DFT results

At the r2SCAN meta-GGA level, Ag5GeO4 in P21/c shows an average Bader charge of Ag of 0.48 e, an average Bader charge of Ge of 2.38 e and an average Bader charge of O of -1.19 e.
According to r2SCAN+U, Ca2MnV2O8·2H2O in P-1 has an E_f of -2.27 eV per atom.
At the r2SCAN+rVV10 level, Mg(NH3)2I2 in C2/m shows a C44 of 10.1 GPa, a C55 of 9.0 GPa, a C66 of 8.6 GPa, a C15 of 2.1 GPa, a C25 of 1.8 GPa and a C35 of 1.1 GPa.
According to r2SCAN meta-GGA, Na2Ca2IrO6 in C2/m has a largest magnetic moment from the spin density integrated over an atomic sphere of 1.20 μ_B.
At the r2SCAN meta-GGA level, GaIrEr in Pnma, orthorhombic (remark: 4f levels left out) shows a calculated SOC-corrected band gap of 0.00 eV.
At the r2SCAN meta-GGA level, Ga9Pt2Sc3 in Immm, orthorhombic shows an average Bader charge of Sc of 1.54 e, an average Bader charge of Pt of -1.47 e and an average Bader charge of Ga of -0.19 e.
According to r2SCAN shifted to the HSE06 gap, SnGaSrH in P3m1, trigonal has a calculated absorption onset relative to the band gap of 0.36 eV, a direct optical absorption onset E_onset at 10 μm⁻¹ of 1.86 eV, an α_dir(589 nm) of 18 per μm and an ideal solar conversion efficiency of a 0.5 micron thick PV cell without phonon-assisted absorption of 20.5 %.
According to r2SCAN meta-GGA, RhMnMoSi in F-43m, cubic has a 4d orbital population per Mo atom (occupied states) of 5.6, a centroid of the occupied Mo 4d PDOS (EF = 0) of -2.58 eV, a 3d orbital population per Mn atom (occupied states) of 5.6, a centroid of the occupied Mn 3d PDOS (EF = 0) of -2.67 eV, a 4d orbital population per Rh atom (occupied states) of 8.3 and a centroid of the occupied Rh 4d PDOS (EF = 0) of -3.32 eV.
At the r2SCAN+rVV10 level, RhNiBa2 in R3m, rhombohedral shows an atomic volume of 33.0 A^3/atom.
According to r2SCAN+rVV10 shifted to the HSE06 gap, C17H13BrO2Se in P-1 has a direct optical absorption onset E_onset at 1 μm⁻¹ of 3.83 eV, a calculated absorption onset relative to the band gap of 0.47 eV, a direct optical absorption onset E_onset at 10 μm⁻¹ of 3.89 eV, an α_dir(589 nm) of 0.00 per μm and an ideal solar conversion efficiency of a 0.5 micron thick PV cell without phonon-assisted absorption of 0.3 %.
At the r2SCAN meta-GGA level, AlPd4Sb in Pnma, orthorhombic shows a free-carrier plasma frequency of 3.48 eV, a root-mean-square Fermi velocity of 6.29 ×10⁵ m/s, a product of electrical resistivity ρ and carrier mean free path λ of 26.6 ×10⁻¹⁶ Ω m², a minimum plasma energy ħω_p of 3.29 eV, a largest principal plasma frequency of 3.58 eV and a ρ0λ along the best axis of 24.9 ×10⁻¹⁶ Ω m².
At the r2SCAN meta-GGA level, PtSb in P21/m shows a first-neighbor distance r(Pt–Sb) of 2.72 Å.
At the HSE06 hybrid DFT level, CuWO4 (copper(II) tungstate) in P-1, triclinic shows a calculated band gap of 3.69 eV. Measurements on it find a band gap of 2.3 eV.
At the r2SCAN meta-GGA level, Ga4Pt2La3 in C2/m, monoclinic shows a first-neighbor distance r(Pt–Ga) of 2.62 Å, a first-neighbor distance r(La–Ga) of 3.04 Å and a first-neighbor distance r(La–Pt) of 3.05 Å.
According to r2SCAN meta-GGA, AlGaCu6Sr2 in R-3m, rhombohedral has an atomic volume of 19.1 A^3/atom.
At the HSE06 hybrid DFT level, MnH2Br4 in P-1, triclinic shows a maximum absolute local magnetic moment on Mn (atomic-sphere integration) of 4.54 μ_B.